First-principles data

Compound  Functional  Remark  Result
AlN(11−20) (wurtzite type) covered by Pd(111)  r2SCAN+rVV10 with HSE06 band edges  -  Φ<sub>Bn</sub> 3.44 eV
trigonal TiTe<sub>2</sub>(0001) on a rhombohedral CaCO<sub>3</sub>(0001) substrate  r2SCAN+rVV10 with HSE06 band edges  this method failed a lab check: a barrier's change between two metals on one substrate  Φ<sub>Bn</sub> 4.54 eV; Φ<sub>Bp</sub> 2.59 eV